Calculated properties

compound; symmetry; system; method; remark; result
gas-phase dissociative electron attachment e⁻ + RhCp(PF3) → Rh(PF3) + Cp⁻; -; -; r2SCAN-D4//ωB97X-D3(BJ); "not checked against measurements; a ground state's spin is unsure"; thermochemical threshold E_th(0 K) 1.27 eV
TiSi2; Fddd; randomly placed interstitial N atoms, 2.9 per 100 lattice sites, atoms at rest, averaged over directions; LDA + Kubo-Greenwood on PBEsol geometries; not checked against measurements; "residual electrical resistivity 44.9 micro-ohm cm; concentration-normalised residual resistivity of the defects 16 μΩ cm per % of sites"
O-doped wurtzite Al₀.₇₅Sc₀.₂₅N with O on 12.5% of anion sites and charge-compensating vacancies on 4.17% of cation sites; -; stress-free, Al₃₄Sc₁₂N₄₂O₆ SQS supercell, one configuration; r2SCAN+rVV10; -; "Al effective coordination number 4.0; average first-shell bond length of Al 1.887 Å; Sc effective coordination number 4.1; average first-shell bond length of Sc 2.076 Å; N effective coordination number 3.7; average first-shell bond length of N 1.923 Å"
V_C near the 4H-SiC/SiO₂ interface, SiO₂ on both polar faces; -; in 4H-SiC, 1.3 Å from Si-face SiO₂/4H-SiC(0001) interface 1, site coordinated by 4 Si; HISS; "one site in one model; a metastable level in HSE06; the same calculation in HSE06 missed its lab check"; defect level (-1/-2) above E_V of 4H-SiC 3.09 eV
hydroxylated monoclinic ZrO2(-111), with 4.5 bridging OH per nm², after adsorbing 1.5 HCl per nm²; -; reaction HCl(g) → HCl(surface, split or whole), 1.33 nm² cell; HSE06//r2SCAN+rVV10; "not checked against measurements; a rebuilt layer, which a real surface needn't reach"; "ΔE_r averaged over coverage from 0 to this value -1.63 eV; coverage-averaged reaction energy, 0.8 nm⁻² → this coverage -1.62 eV"
silicon carbide; P6₃mc, no. 186; S_Si at a single Shockley stacking fault (1SSF) of type (3,1) on (0001), 4H, Zhdanov sequence towards the Si face, q = 0; r2SCAN (VASP); "not checked against measurements; a lower structure may be missing"; ΔE_seg = E(site nearest fault plane) − E(bulk cubic site) -0.087 eV
freestanding Hf₀.₅Zr₀.₅O₂ membrane with (110) faces and 8 cation layers, derived from the polar oIII polymorph (Pca2_1); -; polarization along c, alternating Hf/Zr cation planes, 37 Å² surface cell with 3 O added per face in a peroxo configuration; r2SCAN+rVV10; not checked against measurements; "layer-averaged cation Bader charge (cation layer 1, numbered from the side with the higher vacuum level) 2.59 e; layer-averaged cation Bader charge (cation layer 2, numbered from the side with the higher vacuum level) 2.65 e; layer-averaged cation Bader charge (cation layer 3, numbered from the side with the higher vacuum level) 2.67 e; layer-averaged cation Bader charge (cation layer 4, numbered from the side with the higher vacuum level) 2.67 e; layer-averaged cation Bader charge (cation layer 5, numbered from the side with the higher vacuum level) 2.67 e; layer-averaged cation Bader charge (cation layer 6, numbered from the side with the higher vacuum level) 2.68 e"
α-cristobalite SiO2(101) with 4.9 F per nm², after adsorbing 4.9 HF per nm²; -; removal of one surface atom as H2O(g), 1.63 nm² cell; r2SCAN+rVV10; "not checked against measurements; a rebuilt layer, which a real surface needn't reach; an upper bound"; minimum removal energy over the sites sampled, any ligands coming from the surface 0.37 eV
amorphous oxide with a metal composition of In:Ga:Zn = 2:1:1; -; "Ga atom (bonded to 4 O; 2.90 Å from the defect) at interstitial H (charge -1; as a hydroxyl; nearest metals Zn at 2.4 Å, Ga at 2.9 Å, In at 2.9 Å, In at 2.9 Å and In at 3.0 Å)"; LAK on r2SCAN geometries; "such values missed their lab check; a learned potential made the glass; it may ionize in a larger cell; metals trap two of the electrons, and in HSE06 such forms are almost never as stable as charge +1"; ⁷¹Ga quadrupole coupling C_Q (eQV_zz/h) -16.7 MHz
zinc-blende phase of Al₀.₇₅Sc₀.₂₅N in which magnesium substitutes for 4.17% of the cations and oxygen for 4.17% of the anions; -; stress-free, Al₃₄Sc₁₂Mg₂N₄₆O₂ SQS supercell, one configuration; r2SCAN+rVV10; not checked against measurements; lattice parameter a 4.499 Å
Cu₃Sn; P6₃/mmc, no. 194; -; r2SCAN + spin-orbit coupling + Boltzmann transport; the same calculation in r2SCAN missed its lab check; "electrical resistivity due to phonon scattering at 373 K, current along a 9.89 micro-ohm cm; phonon-limited electrical resistivity along c at 373 K 8.28 micro-ohm cm; direction-averaged phonon-limited resistivity at 373 K 9.29 micro-ohm cm"
wurtzite AlN co-doped with Zn (6.25% of cation sites) and W (2.08% of cation sites); -; stress-free, Al₄₄Zn₃WN₄₈ SQS supercell, one configuration; DFT-LDA; -; "static relative permittivity ε_r normal to c at constant strain 8.59; ε_33^S (static) 10.61"
gas-phase dissociative electron attachment e⁻ + NbCl4(NHMe) → NbCl3(NHMe)⁻ + Cl; -; -; B2GP-PLYP-D3(BJ)//ωB97X-D3(BJ); not checked against measurements; thermochemical threshold E_th(0 K) 1.58 eV
fcc Al(111) with 8.1 nm⁻² of H, randomly deposited and then annealed; -; average of 2 samples, 111 Å² surface supercell; r2SCAN meta-GGA; not checked against measurements; "share of surface-reflected electrons that conserve k∥ 0.36; electron interband reflection coefficient 0.10"
Nb₃Si₂; P4/mbm, no. 127; structure optimized with r2SCAN; r2SCAN + Boltzmann transport with a constant mean free path; this method missed its lab check; "1/(e·abs(mean R_H)) at 295 K 2.69 ×10²² cm⁻³; μ_H/λ at 295 K (mean free path λ in nm) 1.81 cm2/V·s"
tungsten disilicide; I4/mmm, no. 139; C11b, uniaxial tension along [001] superimposed on a constant 4 GPa hydrostatic pressure, remaining stresses relaxed, stress and strain zeroed at the hydrostatic state; GGA-PBEsol; "not checked against measurements; in r2SCAN an instability sets in before the peak"; "theoretical tensile strength, taken at the first true-stress peak 40.1 GPa; engineering tensile strain at peak stress 17.5 %"
structurally amorphous CoAl; -; melt-quenched, begun with parallel moments, atoms at rest; LDA + Kubo-Greenwood on PBEsol geometries; "the same calculation in PBEsol missed its lab check on glasses; a learned potential made the glass"; "residual resistivity of one spin channel alone (spin parallel to the starting moments) 310 μΩ cm; residual resistivity of one spin channel alone (spin antiparallel to the starting moments) 370 μΩ cm"
gaseous RuOI2; -; name: diiodooxoruthenium; binary-encounter-Bethe (BEB) theory on Hartree-Fock orbitals with an ωB97M-V threshold; "not checked against measurements; Hartree-Fock's electronic state may differ from DFT's; a ground state's spin is unsure"; "total ionisation cross section σ_ion for 10 eV electrons 0.204 Å²; total ionisation cross section σ_ion for 12 eV electrons 1.25 Å²; total ionisation cross section σ_ion for 15 eV electrons 3.73 Å²; total ionisation cross section σ_ion for 20 eV electrons 7.31 Å²; total ionisation cross section σ_ion for 30 eV electrons 11.7 Å²; total ionisation cross section σ_ion for 50 eV electrons 14.7 Å²"
h-boron nitride; -; Au_{B} defect, μ_i = μ_i(pure element) for every species; r2SCAN+rVV10 with HSE06 band edges; "not converged with the cell's size; not checked against measurements"; "midgap formation energy 10.12 eV; stable charge state q at midgap E_F 0.00 e"
nickel monoaluminide; Pm3̄m, no. 221; O atoms randomly occupying interstitial sites, 6.1 defects per 100 lattice sites, static lattice, directionally averaged; PBEsol + Kubo-Greenwood; "not checked against measurements; not fully relaxed"; "residual electrical resistivity 66.7 micro-ohm cm; concentration-normalised residual resistivity of the defects 11 μΩ cm per % of sites"
intermediate structure of parallel bilayer MoSe₂ halfway between the AbA BcB and AbA CaC configurations; -; ε_xx = ε_yy = -1%, atomic planes listed from the bottom, A/B/C for anions and a/b/c for cations; HSE06-D3(BJ) on r2SCAN+rVV10 geometries; "not checked against measurements; sensitive to the layer spacing, which this method didn't relax"; energy relative to AbA BcB stacking 29.19 meV per unit cell
supported Au_4 cluster on bare α-Al₂O₃(0001); -; unreacted with the surface; HSE06+D3(BJ)//r2SCAN+rVV10; "the same calculation in r2SCAN+rVV10 missed its lab check; the flat form isn't level"; energy of the heaped or upright form less the flat-lying form 0.33 eV
a Si vacancy near the interface of pseudomorphic Si0.75Ge0.25 on Si(001); -; 3.4 Å into the Si0.75Ge0.25 from interface 1, at a site bonded to 4 Si; HSE06 hybrid DFT; "one site in one model; a metastable level; a nearby site is lower; a lower state of another sort isn't counted; this method missed its lab check"; "E_T,vert(0→-1) − E_V(Si₀.₇₅Ge₀.₂₅) 0.71 eV; reorganization energy in the final charge state, q = 0 → -1 0.08 eV; E_T,vert(-1→0) − E_V(Si₀.₇₅Ge₀.₂₅) 0.44 eV; reorganization energy in the final charge state, q = -1 → 0 0.19 eV; ΔQ (0/-1) 2.9 amu^½ Å"
IrCl(CO)* → Ir(CO)* + Cl* on Al/Ir-terminated IrAl(110); -; -; optB88-vdW//rev-vdW-DF2; the same calculation in rev-vdW-DF2 missed its lab check; activation barrier relative to the adsorbed reactant 0.50 eV